rhombohedral Ni3Zn3Ga (R-3m, #166) by rev-vdW-DF2 → mean atomic volume 13.2 Å3/atom
tetragonal Nb2TaMo3 (P4mm, #99) by PBEsol → K_0 234 GPa